| Compound | System | Functional | Remark | ⁶⁷Zn C_Q [MHz] | EFG tensor asymmetry |
|---|---|---|---|---|---|
| amorphous InGaZnO$_4$ with a low mass density of 5.53 g cm⁻³ | Zn atom (bonded to 4 O; 3.50 Å from the defect) at interstitial H (charge -1; as a hydroxyl; nearest metals Ga at 2.4 Å, Zn at 2.5 Å, Ga at 2.7 Å, In at 2.9 Å and Zn at 3.0 Å) | r2SCAN meta-GGA | such values missed their lab check; a learned potential made the glass; metals trap two of the electrons, and in HSE06 such forms are almost never as stable as charge +1; includes a lasting rearrangement of the glass | 39.3 | 0.70 |